Computed values

Task: estimate the optB86b-vdW result for a parallel heterobilayer of MgBr2 on SnSe2 in the AbC CaB stacking (site letters run upward, cations lowercase and anions uppercase, layers constrained to equal in-plane lattice constants) (remark: not checked against measurements; sensitive to the choice of valence shells).
Answer: relative energy with respect to AbC AbC stacking 63.49 meV per unit cell and interlayer spacing d (between the facing atomic planes) 3.813 Å

Q: What does r2SCAN+rVV10 give for the SnSSe/PtSe2 heterobilayer, SnSSe top layer (S-Sn-Se from below) offset by 7/12 of the cell's long diagonal from AbC CaB stacking (site labels read bottom to top with capitals for anions, layers strained to one common lattice, AbC AbC stacking at 1/3) (remark: not checked against measurements)?
A: The relative energy with respect to AbC AbC stacking is 10.69 meV per unit cell, the interlayer spacing d (between the facing atomic planes) is 3.096 Å and the potential step (top vacuum minus bottom vacuum) is 296.2 mV.

Task: estimate the optB86b-vdW result for a bilayer of BiTeI (Te-Bi-I from the bottom) in AbC BcA stacking (stacking listed bottom to top, anions in uppercase) (remark: not checked against measurements; sensitive to the choice of valence shells).
Answer: relative energy with respect to AbC AbC stacking 10.11 meV per unit cell and interlayer spacing d (between the facing atomic planes) 3.261 Å

Task: estimate the HSE06-D3(BJ) on r2SCAN+rVV10 geometries result for a parallel bilayer of CdI2 midway between AbC AbC and AbC BcA stacking (stacking listed bottom to top, anions in uppercase) (remark: not checked against measurements; sensitive to the layer spacing, which this method didn't relax).
Answer: relative energy with respect to AbC AbC stacking 24.95 meV per unit cell

Q: What does HSE06-D3(BJ) on r2SCAN+rVV10 geometries give for a ZrSSe (Se-Zr-S from the bottom) on ZrS2 bilayer midway between AbC AbC and AbC BcA stacking (site letters run upward, cations lowercase and anions uppercase, layers constrained to equal in-plane lattice constants) (remark: not checked against measurements; sensitive to the layer spacing, which this method didn't relax)?
A: The relative energy with respect to AbC AbC stacking is 39.85 meV per unit cell.